{"compound": "the gas-phase reaction Ta(NEt2)5 → Ta(NHEt)(NEt2)4 + C2H4", "method": "transition-state theory on ωB97M(2)//PBE0-D3(BJ)", "remark": "not checked against measurements", "decadic logarithm of k∞ in s⁻¹ at a temperature of 200 °C": -19.2, "decadic logarithm of k∞ in s⁻¹ at a temperature of 300 °C": -13.5, "decadic logarithm of k∞ in s⁻¹ at a temperature of 400 °C": -9.5}
{"compound": "aqueous half-reaction [Ce(C2H5NO2)(OH)(H2O)5]³⁺ + H2O + e⁻ ⇌ [Ce(C2H4NO2)(H2O)7]²⁺", "system": "ligand, in any protonation state: glycinate", "method": "r²SCAN-D4/SMD//B3LYP-D4 with no outer waters and a literature proton hydration energy", "remark": "the same calculation in ωB97M-V/SMD missed its lab check; the method's mean absolute error on like measurements is 0.26 V; Ce's f orbital was held fixed, which can move it by several kJ/mol", "standard potential E° vs. SHE [V]": 0.66}
{"compound": "α-cristobalite SiO₂(101) with an F coverage of 4.9 nm⁻²", "system": "ligand transfer F* + BCl3 → Cl* + BFCl2, which hands Cl to a top Si atom (originally bonded to 3 O and 1 F), surface area of 1.63 nm² per cell", "method": "r²SCAN+rVV10", "remark": "this method missed its lab check on barriers", "barrier height measured from the adsorbed state [eV]": 1.44, "saddle-point energy relative to the separated reactants [eV]": 1.10, "energy barrier of the back reaction from the adsorbed products [eV]": 1.50, "overall activation barrier including product desorption (maximum energy increase from any state to a subsequent one) [eV]": 1.44}
{"compound": "bare Ru(0001)", "system": "Cl atom (in Cl3Mo; bonded to Mo, and to Ru of the surface; Cl-Mo 2.36 Å, Cl-surface Ru 2.57 Å) of the adsorbed product of the step MoCl4* → MoCl3* + Cl* (earlier: MoCl5 dissociates at its bond to Cl), coverage 0.99 per nm²", "method": "r²SCAN ΔSCF on r²SCAN+rVV10 geometries", "remark": "its lab check passed, but had no case like this; the product may have lower forms", "Cl 2p3/2 core-level binding energy (CLBE, Fermi-level reference, aligned to one measured peak) [eV]": 198.76}
{"compound": "gas-phase dissociative electron attachment e⁻ + Sn(hmds)2 → Sn(hmds)⁻ + hmds", "system": "hmds: bis(trimethylsilyl)amido", "method": "ωB97M-V//ωB97X-D3(BJ)", "remark": "not checked against measurements", "minimum energy thermochemically required for the reaction at 0 K [eV]": 2.32}
{"compound": "amorphous form of In₂O₃", "system": "O atom (bonded to 4 In; 3.98 Å from the defect) (the lower in coupling of 2 such) at an O vacancy holding one H (charge +1; as H on metal; the missing O was bonded to 3 In; nearest metals In at 2.3 Å, In at 2.7 Å, In at 2.8 Å, In at 2.8 Å and In at 3.6 Å)", "method": "HSE06 on r²SCAN geometries", "remark": "such values missed their lab check; a learned potential made the glass", "¹⁷O quadrupole coupling C_Q (eQV_zz/h) [MHz]": -2.19}
{"compound": "α-BeO", "system": "Co_Be defect", "method": "r2SCAN meta-GGA", "shortest Co–O bond length, q = +1 [Å]": 1.81, "cobalt displacement from the lattice site in the +1 charge state [Å]": 0.08, "shortest Co–O bond length, q = 0 [Å]": 1.89, "cobalt displacement from the lattice site in the 0 charge state [Å]": 0.03, "shortest Co–O bond length, q = -1 [Å]": 1.92, "cobalt displacement from the lattice site in the -1 charge state [Å]": 0.11}
{"compound": "gas-phase dissociative ionization e⁻ + Ru(acac)3 → Ru(acac)2⁺ + acac + 2 e⁻", "system": "acac: acetylacetonato", "method": "r²SCAN-D4//ωB97X-D3(BJ)", "remark": "not checked against measurements; an electronic state is unsure", "minimum energy thermochemically required for the reaction at 0 K [eV]": 9.52}
{"compound": "bare Mo(110)", "system": "reaction Mo(C6H6)2 → C12H11Mo* + H* (by C-H scission) at a full inhibitor layer of acetylacetone (enol) (bound by Hacac → C5H7O2* + ½ H2; 3.3 per nm²), less one molecule per cell,, 1.54 nm² cell, gas at 10 Pa", "method": "transition-state theory on r²SCAN+rVV10", "remark": "not checked against measurements; a spectator ligand has slipped on or left its metal; a structure isn't fully relaxed; from a constrained structure, not a true saddle; with estimated vibrations", "Arrhenius parameter Ea for the rate constant from the adsorbed state at 250 °C [eV]": 2.07, "log10 of the first-order pre-exponential factor for reaction of the adsorbed species in s⁻¹ at 250 °C": 11.8, "log10[k(250 °C)/s⁻¹] for the adsorbed precursor state reacting": -8.2, "log10(k_rev/s⁻¹) at 250 °C": -1.5, "log10 of the probability of reaction per gas-surface collision at 250 °C": -17.9}
{"compound": "O-site vacancy in amorphous quaternary In–Ga–Zn–O, In:Ga:Zn = 4:1:1", "system": "174-atom supercell, sample 7", "method": "HISS", "remark": "a learned potential made the glass; not checked against measurements", "long-range migration enthalpy Em from the ground-state site, q = +2 [eV]": 1.69}
{"compound": "wurtzite AlN co-doped with 12.5% Mg and 12.5% Hf on the cation sublattice, with the dopants filling adjacent basal planes one after another", "system": "variable-cell relaxation to zero stress, Al₃₆Mg₆Hf₆N₄₈ supercell", "method": "r2SCAN meta-GGA", "remark": "the same calculation in r2SCAN+rVV10 missed its lab check", "thickness coupling coefficient kt² [%]": 5.5}
{"compound": "gaseous Ga(EtCp)Me2", "system": "name: (ethylcyclopentadienyl)dimethylgallium", "method": "B2GP-PLYP-D3(BJ)//ωB97X-D3(BJ)", "remark": "not checked against measurements", "vertical ionization energy [eV]": 8.06, "adiabatic ionisation potential (AIP) for forming the rearranged cation [eV]": 7.40, "EA_ad [eV]": 0.13, "vertical detachment energy of the anion [eV]": 1.15}
{"compound": "gas-phase dissociative ionization e⁻ + PH2(iPr) → PH(iPr) + H⁺ + 2 e⁻", "method": "r²SCAN-D4//ωB97X-D3(BJ)", "remark": "not checked against measurements", "minimum energy thermochemically required for the reaction at 0 K [eV]": 16.90}
{"compound": "dissociative electron capture by Se(SH) in the gas phase to form Se⁻ and SH", "method": "PBE0-D3(BJ)//ωB97X-D3(BJ)", "remark": "not checked against measurements", "minimum energy thermochemically required for the reaction at 0 K [eV]": 0.84}
{"compound": "H-terminated Si(110) (one H per surface Si atom)", "system": "etch step (*Si)(*SiH)2SiH + H2O(g) → (*SiH)2SiH(OH) + *SiH (H2O breaking the Si-Si back bond), simulation cell of 1.25 nm²", "method": "transition-state theory on rev-vdW-DF2//r²SCAN+rVV10", "remark": "r2SCAN+rVV10 missed its lab check on barriers", "log base 10 of the number of barrier crossings per second per open site from the gas at 25 °C and 1 Torr": -19.7, "log base 10 of the number of barrier crossings per second per open site from the gas at 250 °C and 1 Torr": -10.1, "log base 10 of the number of barrier crossings per second per open site from the gas at 600 °C and 1 Torr": -5.0, "base-10 logarithm of the first-order rate constant in s⁻¹ for reaction of the adsorbed reactant at 25 °C": -13.5}
{"compound": "Ta-O scission by HO₂⁻(aq) (no O-O scission in the anion, Ta₂O₅ modeled as the cluster TaO(OH)₂-OTaO(OH)₂)", "system": "explicit solvation by 3 extra H2O, etchant conc. 1 M, alternate mechanism to the lowest found, via initial addition of the new ligand to the metal", "method": "ωB97M-V/SMD//B3LYP-D4", "remark": "this method missed its lab check; rough, as a constrained structure stands in for a saddle; the metal has fewer neighbors than in many solids, so may react far more easily than its film; the metal may hold too few waters; ωB97M-V's barriers on metals are below measured ones; forms with a further bridge, which can be much lower, were left out", "ΔG‡ at 25 °C (maximum rise in G from the reactants or any prior minimum) [kJ/mol]": 65.4}
{"compound": "dissociative electron attachment to gas-phase GaH₂(AsH₃) producing GaH₂⁻ and AsH₃", "method": "B2GP-PLYP-D3(BJ)//ωB97X-D3(BJ)", "remark": "not checked against measurements", "minimum energy thermochemically required for the reaction at 0 K [eV]": -0.68}
{"compound": "gas-phase reaction Mn(MeCp)(CO)3 + HF → MnF(CO)3 + MeCpH", "method": "ωB97M(2)//PBE0-D3(BJ)", "remark": "not checked against measurements; the saddle lies below the separated products; far from the other functionals; the barrier from the reactants' complex may be much higher", "ΔH‡ (298 K), one step, relative to separated reactants [kJ/mol]": 214.4}
{"compound": "monoclinic ZrO₂", "system": "Ti_Zr defect, at the chemical-potential limit giving the lowest formation energy, Δμ(Ti) = -7.8 eV, Δμ(Zr) = -9.04 eV (elemental references)", "method": "r²SCAN with HSE06 band edges", "remark": "not checked against measurements", "defect formation energy ΔHD,q (q = 0, EF = EV) [eV]": 0.49, "defect formation energy ΔHD,q (q = -1, EF = EV) [eV]": 4.52, "defect formation energy ΔHD,q (q = -2, EF = EV) [eV]": 9.45, "defect formation energy with EF halfway between the VBM and CBM [eV]": 0.49}
{"compound": "interstitial C near the interface of SiO2 on the polar faces of 4H-SiC", "system": "1.0 Å into the amorphous SiO2 from interface 1, the Si face, (0001), of 4H-SiC against SiO2, bonded to 1 H + 1 O + 1 Si at charge +2, bonded to 1 O + 3 Si at charge -2, Fermi level at the VBM of 4H-SiC, against graphite", "method": "r2SCAN meta-GGA", "remark": "one site in one model; not checked against measurements", "formation energy of the defect with charge q = -2 [eV]": 9.99}
{"compound": "gas-phase reaction Ge(C5Me5)2 → Ge(C5Me5) + C5Me5", "method": "a collision-limit estimate on ωB97M-V//PBE0-D3(BJ)", "remark": "not checked against measurements", "maximum possible log10 k∞ at 200 °C, k∞ in s⁻¹": -5.1, "maximum possible log10 k∞ at 300 °C, k∞ in s⁻¹": -0.4, "maximum possible log10 k∞ at 400 °C, k∞ in s⁻¹": 3.0}
{"compound": "bare AlN(10-10)", "system": "F atom (in F4W; bonded to W, and to Al of the surface; one of 2 alike) of reacted WF6 (split into F4W (on Al and N) and 2 × F (on Al)), coverage 1.08 per nm²", "method": "HSE06 ΔSCF on r²SCAN+rVV10 geometries", "remark": "not checked against measurements; other products may be lower", "ΔEB(F 1s) relative to W-bonded F in WF₆ gas [eV]": -2.95}
{"compound": "CaF2", "space_group": "Fm-3m", "system": "interstitial Ru", "method": "r2SCAN meta-GGA", "remark": "the spin is unsure; a lower state may be missing", "number of unpaired electrons (q = -3)": 1, "number of unpaired electrons (q = -4)": 0.0, "μ_Ru in the PAW sphere at defect charge state q = +3 [μ_B]": 0.86, "μ_Ru in the PAW sphere at defect charge state q = +2 [μ_B]": 1.77, "μ_Ru in the PAW sphere at defect charge state q = +1 [μ_B]": 2.72, "μ_Ru in the PAW sphere at defect charge state q = 0 [μ_B]": 1.88}
{"compound": "GaN (gallium nitride)", "system": "B_Ga-F_N, net charge 0 e", "method": "r2SCAN meta-GGA", "remark": "such values missed their lab check, which had only other elements", "ΔEB(Ga 2p) relative to the perfect crystal (initial state, mean of 3 atoms 2.9 Å from the defect centre) [eV]": 0.28, "ΔEB(Ga 2p) relative to the perfect crystal (initial state, mean of 5 atoms 3.1 Å from the defect centre) [eV]": 0.17, "ΔEB(Ga 2p) relative to the perfect crystal (initial state, mean of 3 atoms 3.5 Å from the defect centre) [eV]": -0.04}
{"compound": "amorphous form of InGaZnO₄", "system": "In atom (bonded to 6 O; 3.39 Å from the defect) at an O vacancy (charge +2; the missing O was bonded to 2 In, 1 Ga and 1 Zn; nearest metals Ga at 2.1 Å, In at 2.4 Å, Zn at 2.6 Å, In at 2.8 Å and Zn at 3.2 Å)", "method": "r2SCAN meta-GGA", "remark": "not checked against measurements; a learned potential made the glass; includes a lasting rearrangement of the glass; without the cell's charged background, about 0.2 eV higher per unit of positive charge; with the core hole its sign may differ", "initial-state In 1s core-level shift (CLS) from the mean In binding energy in the defect-free film [eV]": -0.10, "initial-state indium 1s core-electron binding energy minus that of the same atom without the defect [eV]": 0.17}
{"compound": "activated complex for oxygen diffusion into the (111) face of NiSi terminated by nickel and silicon", "system": "axes b < a < c, the most weakly bound atom of an adsorbed layer of 5.2 O atoms/nm² (4 per cell), with the others left on the surface, between its most stable site on the surface and that up to 2.15 Å deep", "method": "rev-vdW-DF2", "remark": "the layer reconstructs the surface, and other reconstructions may be lower; rough, as the saddle is mainly a motion of other atoms; the saddle leads to a state with a displaced host atom", "lower frequency of the two O modes orthogonal to the reaction coordinate in a rigid host [1/cm]": 267, "O vibrational frequency (higher of two transverse modes, frozen lattice) [1/cm]": 575}
{"compound": "interstitial Mo inside the layer in free-standing monolayer 2H-MoSe2", "method": "HSE06 hybrid DFT", "remark": "the same atoms are lower as another defect; not checked against measurements", "binding energy of the free neutral atom to the sheet (positive if bound) [eV]": 0.80}
{"compound": "BH₂OC(CH₃)(CHC(CH₃)(O)) on Rh(211)", "method": "detailed balance with unit sticking on r²SCAN+rVV10//rev-vdW-DF2", "remark": "the same calculation in rev-vdW-DF2 missed its lab check on binding energies; some starts fell apart, so it may be short-lived; the slab's lower magnetic state isn't used", "desorption rate constant at 200 °C, log10(k/s⁻¹)": -16.6, "desorption rate constant at 300 °C, log10(k/s⁻¹)": -10.4, "desorption rate constant at 400 °C, log10(k/s⁻¹)": -6.1}
{"compound": "dissociation of Ta(NH₂)F₄* into Ta(NH)F₄* and H* on N-terminated ε-TaN(101̄1)", "method": "optB88-vdW//rev-vdW-DF2", "remark": "the same calculation in rev-vdW-DF2 missed its lab check", "Ea from the adsorbed reactant [eV]": 1.45}
{"compound": "Si2N2O", "space_group": "Cmc21", "system": "vacancy of Si, charge -3, spin 1/2, about C1 symmetry, nucleus: N with 3 Si at 1.69 to 1.75 Å, 2.79 Å from the atom with the most spin", "method": "PBEsol on HSE06 geometries", "isotropic hyperfine parameter A_iso of ¹⁴N [MHz]": 1.85, "dipolar hyperfine coupling T of ¹⁴N (A∥ = A_iso + 2T) [MHz]": 1.57, "¹⁴N NQCC [MHz]": -2.02, "Voronoi spin population of the atom [electrons]": 0.027}
{"compound": "gas-phase reaction iPr-dad → CH3CH(CH3)NCHCHN + CH3CHCH3", "system": "iPr-dad: 1,4-diisopropyl-1,4-diazabutadiene", "method": "RPBE//PBE0-D3(BJ)", "remark": "not checked against measurements", "ΔH_298K of reaction [kJ/mol]": 267.9}
{"compound": "a-In-Ga-O (cation ratio In:Ga = 1:5)", "system": "O atom (bonded to 2 In and 2 Ga; 2.88 Å from the defect) at an O vacancy holding one H (charge -1; as H on metal; the missing O was bonded to 1 In and 2 Ga; nearest metals Ga at 1.9 Å, In at 2.0 Å, Ga at 2.4 Å, Ga at 3.4 Å and Ga at 3.6 Å)", "method": "r2SCAN meta-GGA", "remark": "such values missed their lab check; a learned potential made the glass; metals trap two of the electrons, and in HSE06 such forms are almost never as stable as charge +1", "¹⁷O quadrupole coupling C_Q (eQV_zz/h) [MHz]": -2.59, "EFG tensor asymmetry": 0.57}